DFT results

Q: What does r2SCAN+rVV10 give for Cmcm CaAg(001) on a F-43m BAs(110) substrate (remark: this method failed a lab check: work of separation)?
A: The work of interfacial separation is 1.61 J/m^2.